Relaxed structures from a DFT study of these cases:
- an O vacancy with 2 La in place of 2 Hf beside it near the interface of amorphous HfO2 on amorphous InGaZnO4
- an O vacancy near the interface of amorphous HfO2 on amorphous InGaZnO4

They can include metastable forms and reference structures, such as a clean host or a free molecule. Learned potentials proposed many of the starting structures, and made any amorphous part.

A periodic cell (Ga20Hf38In20La2O159Zn20, charge +2), relaxed in r2SCAN:
259
Lattice="11 0 0 0 11 0 0 0 26.3517" pbc="T T T"
O 7.889 1.019 0.106
O 6.026 8.364 0.054
In 1.697 9.276 0.304
O 4.303 5.693 0.44
O 5.171 0.072 0.536
Ga 0.833 4.332 0.745
O 3.421 8.25 0.744
O 10.311 5.54 0.829
In 9.527 2.152 0.948
Zn 5.224 2.036 1.055
O 0.218 7.909 1.145
Zn 6.97 7.445 1.523
O 7.555 9.744 1.58
O 7.148 5.381 1.673
In 4.859 9.539 1.889
In 9.66 9.569 1.891
O 0.723 10.271 1.887
In 1.855 1.024 1.951
O 0.715 2.825 1.993
O 1.802 5.355 2.017
Zn 7.253 0.581 2.107
O 3.63 2.134 2.217
Ga 8.963 5.486 2.222
In 3.616 6.569 2.275
O 8.779 7.434 2.251
O 6.621 2.4 2.389
Ga 0.649 6.774 2.531
O 9.258 0.804 2.65
O 9.203 3.64 2.66
O 5.371 7.697 2.769
Zn 2.921 3.747 2.918
Zn 6.193 4.195 2.937
O 3.194 10.422 2.857
O 1.979 7.818 3.187
O 5.822 10.848 3.432
O 4.485 4.851 3.462
O 10.425 5.915 3.631
Ga 1.608 9.611 3.608
Zn 4.207 0.922 3.738
In 0.084 3.844 3.805
Zn 8.133 2.436 3.884
O 10.311 9.278 3.94
O 1.221 0.615 4.11
O 7.656 5.977 4.49
In 9.105 7.594 4.498
In 10.185 0.371 4.604
O 1.971 3.998 4.6
In 5.791 7.183 4.749
O 3.674 6.805 4.944
Ga 6.83 10.371 4.862
O 6.746 3.278 5.023
O 7.289 8.645 4.997
O 8.156 0.686 5.218
O 10.186 2.622 5.199
O 3.72 1.747 5.399
In 3.653 4.783 5.546
O 2.054 9.432 5.467
Ga 7.267 4.815 5.867
In 2.016 0.635 6.109
Zn 5.41 2.166 6.069
Ga 2.994 7.995 6.125
O 5.971 0.093 6.339
O 5.641 5.599 6.301
O 9.931 7.531 6.439
O 10.958 10.759 6.493
O 4.75 8.479 6.691
Zn 0.396 8.813 6.743
Ga 10.633 3.055 6.939
Ga 7.727 0.985 7.074
O 8.358 4.899 7.348
O 0.089 4.768 7.394
O 1.827 7.429 7.415
Ga 9.784 6.101 7.53
Ga 4.875 10.137 7.475
O 0.99 1.925 7.642
O 3.28 4.434 7.556
O 9.183 2.172 7.748
O 6.454 2.254 7.691
Zn 5.563 6.973 7.686
O 3.155 10.762 7.726
Zn 1.759 5.589 8.054
O 8.465 10.609 8.056
In 10.394 0.415 8.431
O 7.205 7.26 8.647
O 0.619 9.591 8.825
In 7.793 3.48 8.873
O 5.769 10.391 9.041
Zn 2.043 2.261 9.185
Ga 4.218 4.502 9.215
O 4.501 6.42 9.18
In 7.589 9.172 9.209
O 10.265 6.699 9.265
Ga 2.402 10.007 9.262
Zn 5.505 1.371 9.416
O 3.941 2.643 9.561
O 6.1 4.468 9.943
Ga 10.912 8.338 10
O 3.679 8.902 9.967
O 2.41 5.363 10.06
O 7.18 1.961 10.245
O 2.219 0.451 10.351
O 10.075 0.976 10.408
Ga 3.159 7.13 10.439
O 9.065 3.969 10.488
In 6.329 6.576 10.495
O 9.309 9.065 10.566
Ga 9.662 5.691 10.696
O 1.303 2.72 10.972
O 1.411 7.902 10.991
O 6.566 8.768 11.076
Ga 4.971 9.8 11.083
O 5.128 0.629 11.315
In 8.272 0.603 11.302
Zn 0.632 0.581 11.487
O 8.202 6.412 11.537
In 3.461 1.794 11.601
Ga 1.732 4.398 11.582
Zn 6.774 3.307 11.652
O 0.028 5.222 11.825
O 4.54 6.76 11.763
O 3.517 3.882 12.077
In 9.954 3.17 12.272
In 8.548 8.416 12.475
O 0.417 9.986 12.578
Ga 4.451 5.252 12.75
O 8.001 2.153 12.824
O 4.309 9.357 12.77
Ga 1.072 8.304 12.873
O 6.196 4.574 12.994
O 8.211 10.494 13.024
O 10.832 1.523 13.182
O 10.389 7.496 13.256
O 2.003 6.708 13.392
O 2.94 1.08 13.534
O 1.222 3.933 13.511
Zn 7.849 5.716 13.522
Zn 5.576 8.229 13.559
O 7.263 7.537 13.814
O 9.45 4.515 13.874
Zn 10.282 10.654 13.916
Hf 0.189 5.722 14.023
Zn 3.219 10.203 14.058
Hf 1.429 2.137 14.352
Hf 7.537 0.988 14.547
O 4.236 5.55 14.561
O 1.865 8.875 14.699
O 5.755 2.333 14.811
Hf 5.673 4.277 15.19
Hf 2.952 7.126 15.224
O 4.722 8.139 15.35
O 9.065 10.876 15.42
O 7.411 5.144 15.49
O 6.079 10.963 15.53
O 0.795 0.379 15.551
O 8.482 2.331 15.745
O 1.577 5.619 15.733
O 2.913 2.724 15.755
O 0.144 2.87 15.835
O 10.121 6.07 15.801
Hf 4.429 1.319 16.031
Hf 9.222 4.244 16.138
O 3.553 10.546 16.068
Hf 10.113 1.209 16.548
Hf 1.327 9.744 16.738
O 7.345 8.697 16.831
Hf 5.484 9.395 16.783
O 2.24 7.855 17.05
O 10.711 8.409 17.021
O 5.256 4.522 17.072
Hf 1.723 3.674 17.199
Hf 0.501 6.528 17.338
O 10.854 4.423 17.549
La 6.838 6.452 17.506
O 5.501 1.524 17.834
O 8.342 4.574 17.926
O 4.878 7.719 17.925
O 10.554 10.737 17.869
O 4.026 1.771 18.037
Hf 9.009 9.146 17.96
O 9.698 2.139 18.314
O 2.076 5.345 18.26
O 2.279 10.271 18.393
O 1.736 2.244 18.514
O 7.994 10.805 18.631
O 5.11 10.114 18.749
O 8.348 7.489 18.906
La 5.277 3.629 19.232
O 10.722 6.156 19.247
Hf 3.556 8.616 19.171
Hf 9.869 4.006 19.319
Hf 9.677 0.613 19.716
Hf 2.72 0.872 19.711
O 1.725 7.853 19.787
O 9.997 9.139 19.94
Hf 6.39 0.317 19.986
O 7.054 2.397 20.148
O 3.618 4.992 20.24
Hf 1.643 5.761 20.272
O 4.637 1.443 20.511
O 0.582 0.398 20.582
O 0.581 4.075 20.622
O 8.747 5.039 20.641
Hf 9.358 7.03 20.603
O 2.998 10.056 20.743
O 9.699 2.428 20.814
O 4.279 7.746 20.846
O 8.221 0.21 21.081
Hf 0.82 9.243 21.081
O 6.083 4.814 21.291
O 2.424 2.142 21.408
O 6.055 9.992 21.564
Hf 7.679 3.531 21.745
O 0.084 7.208 21.716
Hf 0.484 2.344 21.856
Hf 4.417 5.824 21.875
O 8.019 7.715 21.968
O 2.365 6.014 22.151
Hf 4.17 9.245 22.379
Hf 8.018 9.738 22.447
Hf 4.194 2.182 22.499
O 10.154 9.621 22.581
O 2.067 8.764 22.661
O 6.24 2.478 22.909
O 4.056 0.226 22.964
O 4.063 4.198 23.155
O 8.216 5.143 23.187
O 5.142 7.434 23.206
O 8.84 2.683 23.308
O 0.656 0.85 23.462
O 0.459 3.434 23.535
Hf 1.333 7.066 23.491
Hf 7.185 6.806 23.739
O 8.534 0.078 24.077
O 7.333 8.815 24.148
O 3.318 2.098 24.429
Hf 9.655 4.266 24.367
Hf 10.437 10.447 24.43
O 10.776 6.085 24.461
O 6.113 0.306 24.627
Hf 7.377 1.924 24.592
O 3.914 9.254 24.59
O 2.822 6.39 24.702
O 5.755 5.715 24.815
O 0.563 8.633 24.941
Hf 4.123 0.196 25.04
Hf 1.207 2.047 25.038
Hf 3.969 4.3 25.197
Hf 4.463 7.37 25.414
O 8.258 6.58 25.467
O 8.22 3.548 25.661
O 5.52 3.077 25.797
Hf 7.273 10.017 25.844
O 10.812 0.799 25.948
O 10.726 3.293 25.934
Hf 10.051 7.269 25.943
O 2.223 3.708 26.031
O 9.313 9.299 25.999
O 2.356 0.361 26.179
Zn 6.794 4.767 26.23

A periodic cell (Ga20Hf38In20La2O159Zn20, charge +2), relaxed in HSE06:
259
Lattice="11 0 0 0 11 0 0 0 26.3517" pbc="T T T"
O 7.963 1.127 0.071
O 6.042 8.479 0.128
In 1.719 9.356 0.311
O 4.336 5.832 0.422
O 5.168 0.202 0.548
O 3.435 8.332 0.687
Ga 0.76 4.367 0.757
O 10.3 5.607 0.852
In 9.632 2.098 1.013
Zn 5.179 2.131 1.119
O 0.193 7.967 1.155
O 7.66 9.839 1.512
O 7.153 5.444 1.649
Zn 6.932 7.495 1.6
In 4.837 9.619 1.833
In 9.684 9.547 1.907
O 0.712 10.32 1.879
Zn 7.245 0.65 2.042
In 1.857 1.063 1.966
O 0.669 2.84 1.993
O 1.791 5.396 1.992
Ga 8.954 5.529 2.23
In 3.609 6.648 2.23
O 3.587 2.186 2.277
O 8.747 7.475 2.295
O 6.617 2.458 2.409
Ga 0.642 6.807 2.525
O 9.243 0.86 2.705
O 9.203 3.696 2.676
O 5.331 7.789 2.781
O 3.18 10.459 2.836
Zn 2.904 3.836 2.904
Zn 6.202 4.26 2.948
O 1.982 7.867 3.131
O 4.478 4.925 3.436
O 5.833 10.88 3.38
O 10.426 5.958 3.636
Ga 1.61 9.648 3.608
Zn 4.197 0.93 3.753
In 0.058 3.879 3.829
Zn 8.127 2.458 3.888
O 10.296 9.291 3.946
O 1.203 0.612 4.126
O 7.621 6.005 4.493
In 9.079 7.614 4.519
In 10.175 0.375 4.624
O 1.95 4.054 4.585
In 5.752 7.228 4.744
Ga 6.829 10.4 4.817
O 3.64 6.843 4.931
O 6.726 3.302 5.03
O 7.264 8.669 4.967
O 8.155 0.685 5.238
O 10.181 2.634 5.205
O 3.692 1.705 5.429
In 3.623 4.845 5.523
O 2.034 9.44 5.458
Ga 7.225 4.844 5.866
In 1.991 0.624 6.135
Zn 5.391 2.176 6.064
Ga 2.969 8.015 6.127
O 5.941 0.108 6.274
O 5.605 5.641 6.272
O 9.897 7.512 6.451
O 10.942 10.745 6.507
O 4.727 8.494 6.66
Zn 0.373 8.798 6.755
Ga 10.592 3.035 6.956
Ga 7.689 0.96 7.086
O 0.037 4.755 7.393
O 8.295 4.9 7.361
O 1.796 7.411 7.388
Ga 4.854 10.161 7.417
O 3.269 4.426 7.519
Ga 9.733 6.082 7.541
O 0.953 1.915 7.642
O 6.425 2.228 7.691
Zn 5.522 6.992 7.679
O 3.121 10.707 7.74
O 9.147 2.167 7.775
Zn 1.727 5.562 8.014
O 8.44 10.591 8.06
In 10.364 0.385 8.433
O 7.128 7.293 8.677
In 7.717 3.459 8.861
O 0.615 9.575 8.856
O 5.756 10.406 8.952
O 4.397 6.455 9.124
Zn 1.943 2.288 9.228
Ga 4.167 4.511 9.193
In 7.502 9.204 9.229
O 10.156 6.661 9.285
Ga 2.401 10.035 9.324
Zn 5.431 1.288 9.469
O 3.883 2.645 9.596
O 6.031 4.509 9.9
O 2.365 5.319 10.029
Ga 10.842 8.309 9.97
O 3.59 8.942 10.198
O 2.143 0.52 10.336
O 7.077 1.965 10.258
O 10.04 0.9 10.402
Ga 3.083 7.104 10.413
In 6.231 6.61 10.489
O 8.889 3.969 10.581
O 9.245 9.017 10.558
Ga 9.541 5.691 10.738
O 1.086 2.786 10.949
O 1.316 7.817 10.961
O 6.501 8.757 11.092
In 8.241 0.667 11.294
O 5.018 0.5 11.384
Ga 4.894 9.657 11.417
Zn 0.594 0.58 11.536
In 3.437 1.798 11.587
Zn 6.84 3.412 11.617
Ga 1.654 4.407 11.559
O 8.08 6.406 11.582
O 4.441 6.694 11.687
O 10.953 5.242 11.823
O 3.391 3.862 12.143
In 9.972 3.196 12.29
In 8.433 8.421 12.441
O 0.462 9.952 12.621
Ga 4.393 5.244 12.729
O 7.928 2.161 12.831
Ga 0.997 8.23 12.825
O 6.119 4.536 13.019
O 8.125 10.502 12.956
O 10.713 1.5 13.195
O 4.404 9.237 13.159
O 2.648 1.04 13.342
O 10.315 7.486 13.263
O 1.949 6.676 13.371
O 1.067 3.903 13.54
Zn 7.749 5.791 13.589
O 9.388 4.538 13.874
O 7.254 7.634 13.899
Zn 10.233 10.616 13.898
Hf 0.132 5.732 14.028
Zn 3.067 10.27 14.03
Zn 5.873 8.808 14.345
Hf 1.325 2.118 14.39
Hf 7.436 0.987 14.482
O 4.229 5.557 14.538
O 1.861 8.778 14.781
O 5.62 2.203 15.011
Hf 5.631 4.217 15.176
Hf 2.938 7.053 15.227
O 8.924 10.852 15.345
O 6.103 10.592 15.359
O 0.656 0.272 15.501
O 7.364 5.102 15.485
O 8.405 2.291 15.677
O 1.614 5.659 15.729
O 2.78 2.652 15.775
O 0.051 2.739 15.933
O 10.151 5.982 15.854
O 4.913 7.654 15.956
O 3.3 10.675 15.965
Hf 9.215 4.163 16.086
Hf 4.282 1.283 16.341
Hf 9.978 1.079 16.528
Hf 1.377 9.714 16.685
O 7.701 8.492 16.875
O 5.238 4.556 17.048
O 10.868 8.245 17.072
O 2.419 7.773 17.161
O 5.01 8.298 17.236
Hf 6.387 9.969 17.308
Hf 0.574 6.362 17.363
Hf 1.721 3.317 17.479
La 6.853 6.399 17.517
O 10.864 4.324 17.615
O 5.776 0.958 17.718
O 8.296 4.433 17.824
O 10.546 10.599 17.814
O 3.43 2.089 18.115
Hf 9.242 8.806 18.162
O 9.356 1.905 18.277
O 2.362 10.277 18.338
O 2.075 5.105 18.493
O 7.947 10.483 18.577
O 1.031 2.045 18.773
La 5.423 3.169 18.939
Hf 3.533 8.523 19.001
O 8.296 7.298 19.138
O 5.336 9.725 19.068
Hf 9.797 3.692 19.233
O 10.645 6.242 19.252
Hf 9.79 0.42 19.699
Hf 2.601 0.844 19.714
O 1.696 7.862 19.762
O 10.071 9.22 19.989
O 4.286 6.984 20.077
Hf 6.362 0.214 20.162
O 7.024 2.311 20.338
Hf 1.412 5.842 20.315
O 4.584 1.251 20.428
O 8.499 4.738 20.352
O 0.672 0.223 20.657
O 9.805 2.19 20.743
O 0.332 4.17 20.721
O 3.091 9.878 20.676
O 4.494 3.997 20.823
Hf 9.262 6.575 20.831
O 8.26 0.057 21.013
Hf 0.821 9.169 21.11
O 2.354 2.18 21.357
O 0.121 7.071 21.719
Hf 7.585 3.603 21.824
Hf 4.519 5.816 21.789
O 6.063 10.003 21.751
Hf 0.453 2.358 21.885
O 8.05 7.788 21.878
O 2.447 5.955 22.023
O 6.472 5.341 22.129
Hf 4.167 2.478 22.354
Hf 4.138 9.463 22.468
Hf 8.071 9.706 22.49
O 10.192 9.544 22.645
O 8.869 5.423 22.746
O 2.101 8.746 22.684
O 4.043 0.402 22.944
O 6.196 2.552 22.978
O 4.955 7.545 22.988
O 8.83 2.8 23.219
O 4.072 4.352 23.27
O 0.627 0.889 23.466
Hf 7.269 6.71 23.532
Hf 1.47 7.012 23.477
O 0.455 3.469 23.552
O 8.574 0.073 24.069
O 7.271 8.723 24.14
O 3.251 2.235 24.371
Hf 9.672 4.438 24.357
Hf 10.492 10.445 24.441
O 6.16 0.36 24.644
Hf 7.45 1.951 24.553
O 0.062 6.053 24.591
O 3.978 9.43 24.595
O 2.926 6.439 24.694
O 5.854 5.969 24.836
Hf 4.157 0.415 25.015
Hf 1.189 2.118 25.029
O 0.639 8.653 24.953
O 8.538 6.365 25.128
Hf 3.878 4.427 25.252
Hf 4.554 7.513 25.348
O 8.072 3.714 25.41
Hf 7.318 10.034 25.802
O 5.391 3.22 25.897
O 10.633 3.324 25.939
Hf 10.144 7.298 25.888
O 9.323 9.257 25.911
O 10.844 0.803 25.957
O 2.15 3.771 26.051
O 2.385 0.443 26.176
Zn 6.698 4.811 26.233

A periodic cell (Ga20Hf38In20La2O159Zn20, charge +1, net moment 1 μB), relaxed in HSE06:
259
Lattice="11 0 0 0 11 0 0 0 26.3517" pbc="T T T"
O 7.904 1.03 0.097
O 6.032 8.388 0.05
In 1.694 9.291 0.301
O 4.303 5.729 0.423
O 5.173 0.088 0.542
Ga 0.839 4.33 0.742
O 3.418 8.276 0.723
O 10.338 5.562 0.828
In 9.542 2.131 0.937
Zn 5.218 2.047 1.064
O 0.199 7.934 1.146
Zn 6.972 7.435 1.504
O 7.595 9.748 1.555
O 7.161 5.372 1.654
In 4.86 9.542 1.866
In 9.67 9.555 1.885
O 0.729 10.275 1.889
In 1.862 1.021 1.954
O 0.749 2.834 2.001
O 1.812 5.366 1.998
Zn 7.259 0.58 2.088
O 3.623 2.13 2.232
Ga 8.974 5.481 2.197
In 3.617 6.582 2.243
O 8.772 7.419 2.263
O 6.613 2.395 2.411
Ga 0.644 6.77 2.505
O 9.222 3.64 2.633
O 9.262 0.82 2.652
O 5.366 7.703 2.748
O 3.202 10.417 2.842
Zn 2.923 3.756 2.912
Zn 6.199 4.203 2.934
O 1.976 7.816 3.153
O 5.837 10.826 3.417
O 4.484 4.868 3.451
O 10.434 5.906 3.614
Ga 1.63 9.607 3.587
Zn 4.222 0.908 3.73
In 0.088 3.845 3.797
Zn 8.147 2.439 3.875
O 10.273 9.273 3.927
O 1.217 0.601 4.106
O 7.648 5.971 4.495
In 9.092 7.581 4.488
In 10.187 0.353 4.593
O 1.972 4.019 4.591
In 5.792 7.178 4.721
O 3.684 6.835 4.923
Ga 6.84 10.362 4.853
O 6.758 3.279 5.03
O 7.278 8.632 4.979
O 8.167 0.666 5.219
O 10.188 2.625 5.179
O 3.729 1.697 5.405
O 2.048 9.424 5.439
In 3.631 4.835 5.528
Ga 7.253 4.818 5.876
In 2.014 0.612 6.095
Zn 5.42 2.154 6.063
Ga 3.001 8.01 6.115
O 5.978 0.083 6.322
O 5.634 5.619 6.279
O 9.921 7.492 6.42
O 10.955 10.74 6.48
O 4.745 8.481 6.689
Zn 0.383 8.786 6.731
Ga 10.629 3.034 6.925
Ga 7.732 0.966 7.073
O 0.073 4.747 7.39
O 8.336 4.89 7.362
O 1.82 7.41 7.366
O 3.292 4.47 7.529
Ga 9.773 6.08 7.533
Ga 4.874 10.14 7.46
O 0.988 1.908 7.597
O 6.47 2.237 7.688
O 9.187 2.158 7.745
Zn 5.555 6.978 7.687
O 3.141 10.718 7.698
Zn 1.747 5.585 8.049
O 8.462 10.586 8.044
In 10.389 0.381 8.414
O 7.183 7.285 8.657
O 0.607 9.549 8.802
In 7.796 3.456 8.885
O 5.766 10.396 9.014
Zn 2.033 2.255 9.146
Ga 4.213 4.518 9.205
O 4.495 6.426 9.186
In 7.568 9.188 9.228
Ga 2.385 9.995 9.248
O 10.246 6.671 9.268
Zn 5.504 1.368 9.421
O 3.936 2.666 9.523
O 6.104 4.481 9.932
Ga 10.898 8.319 9.998
O 3.653 8.912 9.997
O 2.399 5.379 10.052
O 2.167 0.463 10.279
O 7.177 1.954 10.256
O 10.078 0.921 10.375
O 9.03 3.957 10.534
In 6.323 6.593 10.495
Ga 3.154 7.131 10.457
O 9.291 9.026 10.555
Ga 9.634 5.682 10.711
O 1.326 2.736 10.929
O 1.396 7.905 10.988
O 6.532 8.774 11.065
Ga 4.946 9.808 11.111
O 5.054 0.64 11.275
In 8.312 0.659 11.338
Zn 0.634 0.596 11.502
In 3.407 1.82 11.544
O 8.184 6.421 11.542
Zn 6.785 3.343 11.643
Ga 1.715 4.401 11.57
O 0.012 5.218 11.827
O 4.537 6.751 11.761
O 3.5 3.899 12.075
In 9.92 3.216 12.355
In 8.573 8.444 12.478
O 0.34 9.969 12.547
O 7.976 2.183 12.842
Ga 4.445 5.253 12.762
O 4.334 9.4 12.815
Ga 1.062 8.324 12.875
O 6.186 4.575 13.018
O 8.143 10.511 13.007
O 10.8 1.549 13.169
O 2.738 1.028 13.349
O 10.389 7.5 13.271
O 2.005 6.737 13.371
O 1.196 3.931 13.51
Zn 7.836 5.75 13.564
Zn 5.606 8.274 13.587
O 7.292 7.579 13.806
O 9.446 4.557 13.904
Hf 0.209 5.74 14.037
Zn 10.329 10.69 13.954
Zn 3.266 10.292 14.112
Hf 1.434 2.139 14.366
Hf 7.51 0.99 14.574
O 4.244 5.563 14.569
O 1.884 8.903 14.695
O 5.701 2.322 14.929
Hf 5.674 4.277 15.21
Hf 2.963 7.153 15.204
O 4.737 8.161 15.361
O 9.043 10.886 15.402
O 0.758 0.339 15.531
O 7.413 5.148 15.521
O 8.492 2.343 15.71
O 1.593 5.683 15.689
O 6.125 10.989 15.658
O 2.897 2.644 15.757
O 10.146 6.047 15.826
O 0.152 2.818 15.871
O 3.581 10.623 16.09
Hf 9.242 4.238 16.16
Hf 4.502 1.367 16.345
Hf 10.08 1.195 16.56
Hf 1.324 9.717 16.732
O 7.38 8.624 16.845
Hf 5.536 9.369 16.797
O 10.752 8.358 17.045
O 5.278 4.515 17.09
O 2.284 7.85 17.053
Hf 1.754 3.443 17.345
Hf 0.561 6.455 17.329
O 10.896 4.371 17.553
La 6.849 6.412 17.558
O 5.821 1.555 17.936
O 8.389 4.585 17.941
O 10.544 10.701 17.856
O 4.921 7.722 17.961
Hf 9.038 9.087 17.979
O 3.651 2.046 18.138
O 9.542 2.104 18.287
O 2.096 5.209 18.263
O 2.261 10.267 18.39
O 8.016 10.729 18.637
O 1.264 2.112 18.665
O 5.085 10.156 18.699
O 8.358 7.448 18.939
La 5.256 3.588 19.234
Hf 3.569 8.633 19.163
Hf 9.91 3.952 19.313
O 10.761 6.127 19.251
Hf 9.709 0.589 19.694
Hf 2.673 0.898 19.674
O 1.761 7.826 19.784
Hf 6.408 0.368 19.927
O 10.027 9.086 19.941
O 7.061 2.425 20.209
O 3.64 4.998 20.252
Hf 1.668 5.736 20.269
O 4.644 1.453 20.519
O 0.576 0.33 20.641
O 8.79 5 20.64
Hf 9.391 6.991 20.607
O 0.581 4.093 20.688
O 3.021 10.068 20.72
O 9.768 2.379 20.773
O 4.294 7.76 20.844
O 8.239 0.206 21.046
Hf 0.84 9.223 21.07
O 6.101 4.861 21.314
O 2.428 2.14 21.394
O 6.067 10.007 21.534
O 0.104 7.208 21.73
Hf 7.657 3.583 21.751
Hf 0.497 2.32 21.851
Hf 4.424 5.846 21.877
O 8.042 7.717 21.959
O 2.377 6.016 22.148
Hf 4.199 9.268 22.348
Hf 8.02 9.742 22.409
Hf 4.205 2.18 22.483
O 10.151 9.612 22.591
O 2.087 8.767 22.652
O 6.241 2.502 22.941
O 4.073 0.238 22.967
O 4.07 4.2 23.145
O 8.254 5.176 23.193
O 5.159 7.454 23.201
O 8.853 2.702 23.271
O 0.669 0.844 23.475
O 0.464 3.409 23.547
Hf 1.351 7.075 23.476
Hf 7.202 6.826 23.728
O 8.54 0.093 24.058
O 7.341 8.834 24.127
Hf 9.676 4.26 24.348
O 3.315 2.097 24.425
Hf 10.443 10.448 24.413
O 10.802 6.083 24.461
O 6.122 0.319 24.64
Hf 7.41 1.914 24.559
O 3.933 9.27 24.575
O 2.849 6.394 24.683
O 5.769 5.741 24.807
O 0.583 8.639 24.943
Hf 4.133 0.205 25.035
Hf 1.215 2.051 25.036
Hf 3.959 4.329 25.179
Hf 4.475 7.395 25.393
O 8.274 6.622 25.46
O 8.22 3.548 25.617
O 5.485 3.123 25.834
Hf 7.295 10.023 25.827
O 10.818 0.804 25.945
O 10.722 3.296 25.947
Hf 10.069 7.279 25.922
O 2.22 3.721 26.017
O 9.331 9.308 25.975
O 2.364 0.357 26.186
Zn 6.786 4.747 26.21
